Compound & Symmetry & Method & Net magnetic moment [μB per atom] \\
\hline
hexagonal SnNbSe2 & #187 & r2SCAN+rVV10 & 0.00 \\
monoclinic ZrICl & #6 & r2SCAN+rVV10 & 0.00 \\